Simulation summary

1. zinc blende AlN with Sr on 4.17% of the cation sites and Sn on 4.17% of the cation sites, stress-free, one quasi-random Al44Sr2Sn2N48 cell: HSE06 on r2SCAN+rVV10 geometries (remark: not checked against measurements) energy difference from the wurtzite phase, E − E_wurtzite 66.4 meV per formula unit
2. zinc blende Al0.83Sc0.17N doped with 33.3% Ga on the cation sites, zero pressure, one Al24Ga16Sc8N48 SQS: r2SCAN+rVV10 cell volume normalized per cation site 22.62 Å3
3. Mo(110) with a terrace F coverage of 8.0 nm⁻², etch step *MoF3 + *F → MoF4(g) (the Mo is an adatom, and takes F from the terrace), 1.12 nm^2 surface supercell: transition-state theory on rev-vdW-DF2//r2SCAN+rVV10 (remark: not checked against measurements; the products lie above the transition state) log10[k(25 °C)/s⁻¹] for crossing the barrier 6.8, log10[k(250 °C)/s⁻¹] for crossing the barrier 9.3, log10[k(600 °C)/s⁻¹] for crossing the barrier 10.7
4. originally bare MgO(100) in which 0.7 O per nm² were replaced by 2 Br apiece, reaction O(surface) + Br2(g) → 2 Br(surface) + 1/2 O2(g), 1.41 nm^2 surface supercell: r2SCAN+rVV10 (remark: not checked against measurements) mean differential reaction energy over the range from zero to this coverage 0.47 eV
5. amorphous 4:1:1 indium-gallium-zinc oxide, O atom (neighbours In at 2.11 Å (which has 4 O), In at 2.14 Å (5 O), In at 2.29 Å (6 O), In at 2.37 Å (6 O); 2.54 Å from the defect) at an O vacancy (charge +1; the missing O was bonded to 4 In; nearest metals In at 2.2 Å, In at 2.3 Å, In at 2.5 Å, In at 2.7 Å and Ga at 3.3 Å): HSE06 on r2SCAN geometries (remark: a learned potential made the glass; it may ionize in a larger cell; this form is never the stable one in HSE06) s-projected atomic spin population (PAW sphere) 0.008 electrons, atomic p spin population (PAW sphere) 0.045 electrons
6. amorphous TiO2 with 4.1 OH per nm², tricarbonyl(trimethylenemethane)ruthenium adsorbed on a full inhibitor layer of ethanol (bound by EtOH + OH* → C2H5O* + H2O; 4.1 per nm²), 1.46 nm² cell, gas at 10 Pa: transition-state theory on rev-vdW-DF2//r2SCAN+rVV10 (remark: not checked against measurements; one patch of a glass that a learned potential made; with estimated vibrations) log10 of the fractional coverage of physisorbed or chemisorbed intact molecules in equilibrium with the gas at 250 °C, not counting reactions -8.7
7. gas-phase reaction [InMe2Br]2 → 2 InMe2Br: a collision-limit estimate on PBE0-D3(BJ) (remark: not checked against measurements) log10 of the upper-bound first-order rate constant (s⁻¹) in the high-pressure limit at 200 °C 5.5, log10 of the upper-bound first-order rate constant (s⁻¹) in the high-pressure limit at 300 °C 7.9, log10 of the upper-bound first-order rate constant (s⁻¹) in the high-pressure limit at 400 °C 9.6
8. reaction InH(OH)2(g) → In(OH)2(g) + H(g): PBE0-D3(BJ)//ωB97X-D3(BJ) (remark: not checked against measurements) BDE at 0 K 2.75 eV